crystal, case, method, Bader charge of the reacting Cu atom at the transition state [e], Bader charge of the reacting W atom at the transition state [e], Bader charge of the reacting C atom at the transition state [e]
uncovered Cu(111) surface, "reaction W(CO)6 → W(CO)5* + CO* (dissociative adsorption), periodic surface cell, 0.88 nm²", r2SCAN+rVV10, 0.05, 1.55, 0.69